Simulation summary

formula; symmetry; system; functional; remark; result
TiSi2; Fddd; 0.2 at.% excess Si, with a the shortest axis and c the longest; r2SCAN + transition-state theory with r2SCAN vibrations; "this method missed its lab check on diffusion in compounds; leaves out a mechanism that could be faster; a lower path may exist"; "Ea of the formula-unit net-transport diffusivity (not tracer) at 300 °C, ∥ c 4.30 eV; common logarithm of the c-axis net-transport diffusivity (not the tracer value) of whole formula units in cm²/s at 100 °C -59.6; common logarithm of the c-axis net-transport diffusivity (not the tracer value) of whole formula units in cm²/s at 300 °C -39.3; common logarithm of the c-axis net-transport diffusivity (not the tracer value) of whole formula units in cm²/s at 400 °C -33.7; pre-exponential term of the formula-unit diffusion coefficient for net transport in the c direction (not a tracer diffusivity) 0.03 cm²/s; activation volume of the effective mass-transport diffusion coefficient of complete formula units, non-tracer, ∥ c 1.31 atomic volumes"
AlSc; Pm-3m; stoichiometric crystal; r2SCAN + transition-state theory with r2SCAN vibrations; "this method missed its lab check on diffusion in compounds; a lower path may exist"; "Ea(Df.u., 300 °C) for net transport of whole formula units, non-tracer 2.97 eV; common logarithm of the net-transport formula-unit diffusivity (not a tracer diffusivity) in cm²/s at 100 °C -39.3; common logarithm of the net-transport formula-unit diffusivity (not a tracer diffusivity) in cm²/s at 300 °C -25.4; common logarithm of the net-transport formula-unit diffusivity (not a tracer diffusivity) in cm²/s at 400 °C -21.5; pre-exponential term in the Arrhenius fit of the net-transport diffusivity of entire formula units (not a tracer diffusivity) 6 cm²/s; activation volume ΔV* of the net-transport diffusion coefficient of complete formula units (not a tracer coefficient) 1.16 atomic volumes"
HfAl; Cmcm; 0.2 at.% excess Al; PBEsol + transition-state theory with r2SCAN vibrations; "the same calculation in r2SCAN missed its lab check on diffusion in compounds; a lower path may exist"; "Arrhenius activation energy of the a-axis mass-transport diffusion coefficient of complete formula units (not a tracer coefficient) at 300 °C 3.92 eV; common logarithm of the a-axis net-transport diffusivity (not the tracer value) of whole formula units in cm²/s at 100 °C -55.3; common logarithm of the a-axis net-transport diffusivity (not the tracer value) of whole formula units in cm²/s at 300 °C -37.1; common logarithm of the a-axis net-transport diffusivity (not the tracer value) of whole formula units in cm²/s at 400 °C -31.9"
Al3Cu2; P-3m1; 0.2 at.% excess Cu; PBEsol + transition-state theory with r2SCAN vibrations; "the same calculation in r2SCAN missed its lab check on diffusion in compounds; a lower path may exist"; "Ea of the formula-unit net-transport diffusivity (not tracer) at 300 °C, ⊥ c 1.30 eV; log10[Df.u. (cm² s⁻¹)] for net mass transport, not tracer diffusion, at 100 °C, ⊥ c -18.6; log10[Df.u. (cm² s⁻¹)] for net mass transport, not tracer diffusion, at 300 °C, ⊥ c -12.5; log10[Df.u. (cm² s⁻¹)] for net mass transport, not tracer diffusion, at 400 °C, ⊥ c -10.8"
LuSi; Cmcm; stoichiometric crystal; RPBE + transition-state theory with r2SCAN vibrations; "the same calculation in r2SCAN missed its lab check on diffusion in compounds; a lower path may exist"; "Ea of the formula-unit net-transport diffusivity (not tracer) at 300 °C, ∥ c 3.96 eV; common logarithm of the c-axis net-transport diffusivity (not the tracer value) of whole formula units in cm²/s at 100 °C -53.8; common logarithm of the c-axis net-transport diffusivity (not the tracer value) of whole formula units in cm²/s at 300 °C -35.1; common logarithm of the c-axis net-transport diffusivity (not the tracer value) of whole formula units in cm²/s at 400 °C -29.9"
AlAu; P2_1/m; 0.2 at.% excess Al, cell with β = 92°; r2SCAN + transition-state theory with r2SCAN vibrations; "this method missed its lab check on diffusion in compounds; a lower path may exist"; "activation energy for net-transport (non-tracer) diffusion of whole formula units along the b axis at 300 °C 1.12 eV; log10[Df.u. (cm² s⁻¹)] for net mass transport, not tracer diffusion, at 100 °C, ∥ b -20.5; log10[Df.u. (cm² s⁻¹)] for net mass transport, not tracer diffusion, at 300 °C, ∥ b -15.0; log10[Df.u. (cm² s⁻¹)] for net mass transport, not tracer diffusion, at 400 °C, ∥ b -13.4; b-axis D0 of the net-transport diffusivity of complete formula units, not tracer 7e-06 cm²/s; ΔV* of the net-transport diffusivity of whole formula units (not tracer), along b 0.66 atomic volumes"
AlZr; Cmcm; 0.2 at.% excess Zr; PBEsol + transition-state theory with r2SCAN vibrations; "the same calculation in r2SCAN missed its lab check on diffusion in compounds; a lower path may exist"; "Arrhenius activation energy of the a-axis mass-transport diffusion coefficient of complete formula units (not a tracer coefficient) at 300 °C 3.46 eV; common logarithm of the a-axis net-transport diffusivity (not the tracer value) of whole formula units in cm²/s at 100 °C -47.1; common logarithm of the a-axis net-transport diffusivity (not the tracer value) of whole formula units in cm²/s at 300 °C -30.7; common logarithm of the a-axis net-transport diffusivity (not the tracer value) of whole formula units in cm²/s at 400 °C -26.2"
RhSi; Pnma; 0.2 at.% excess Si; r2SCAN + transition-state theory with r2SCAN vibrations; "this method missed its lab check on diffusion in compounds; a lower path may exist"; "Arrhenius activation energy of the a-axis mass-transport diffusion coefficient of complete formula units (not a tracer coefficient) at 300 °C 3.03 eV; common logarithm of the a-axis net-transport diffusivity (not the tracer value) of whole formula units in cm²/s at 100 °C -44.4; common logarithm of the a-axis net-transport diffusivity (not the tracer value) of whole formula units in cm²/s at 300 °C -30.5; common logarithm of the a-axis net-transport diffusivity (not the tracer value) of whole formula units in cm²/s at 400 °C -26.4; pre-exponential factor of the net-transport (non-tracer) diffusion coefficient of whole formula units along the a axis 0.0001 cm²/s; a-axis formula-unit diffusion activation volume for net mass transport, not tracer diffusion 1.15 atomic volumes"
NbSi2; P6222; stoichiometric crystal; RPBE + transition-state theory with r2SCAN vibrations; "the same calculation in r2SCAN missed its lab check on diffusion in compounds; a lower path may exist"; "Ea of the formula-unit net-transport diffusivity (not tracer) at 300 °C, ∥ c 5.64 eV; common logarithm of the c-axis net-transport diffusivity (not the tracer value) of whole formula units in cm²/s at 100 °C -75.4; common logarithm of the c-axis net-transport diffusivity (not the tracer value) of whole formula units in cm²/s at 300 °C -48.9; common logarithm of the c-axis net-transport diffusivity (not the tracer value) of whole formula units in cm²/s at 400 °C -41.5"
CoSi; P2_13; 0.2 at.% excess Co; RPBE + transition-state theory with r2SCAN vibrations; "the same calculation in r2SCAN missed its lab check on diffusion in compounds; a lower path may exist"; "Ea(Df.u., 300 °C) for net transport of whole formula units, non-tracer 1.84 eV; common logarithm of the net-transport formula-unit diffusivity (not a tracer diffusivity) in cm²/s at 100 °C -30.0; common logarithm of the net-transport formula-unit diffusivity (not a tracer diffusivity) in cm²/s at 300 °C -21.3; common logarithm of the net-transport formula-unit diffusivity (not a tracer diffusivity) in cm²/s at 400 °C -18.9"
AlPd; P2_13; stoichiometric crystal; RPBE + transition-state theory with r2SCAN vibrations; the same calculation in r2SCAN missed its lab check on diffusion in compounds; "Ea(Df.u., 300 °C) for net transport of whole formula units, non-tracer 3.23 eV; common logarithm of the net-transport formula-unit diffusivity (not a tracer diffusivity) in cm²/s at 100 °C -43.4; common logarithm of the net-transport formula-unit diffusivity (not a tracer diffusivity) in cm²/s at 300 °C -28.2; common logarithm of the net-transport formula-unit diffusivity (not a tracer diffusivity) in cm²/s at 400 °C -24.0"
Al3Pd2; P-3m1; 0.2 at.% excess Al; r2SCAN + transition-state theory with r2SCAN vibrations; "this method missed its lab check on diffusion in compounds; a lower path may exist"; "Ea of the formula-unit net-transport diffusivity (not tracer) at 300 °C, ∥ c 3.16 eV; common logarithm of the c-axis net-transport diffusivity (not the tracer value) of whole formula units in cm²/s at 100 °C -43.8; common logarithm of the c-axis net-transport diffusivity (not the tracer value) of whole formula units in cm²/s at 300 °C -28.8; common logarithm of the c-axis net-transport diffusivity (not the tracer value) of whole formula units in cm²/s at 400 °C -24.7; pre-exponential term of the formula-unit diffusion coefficient for net transport in the c direction (not a tracer diffusivity) 0.09 cm²/s; activation volume of the effective mass-transport diffusion coefficient of complete formula units, non-tracer, ∥ c 1.03 atomic volumes"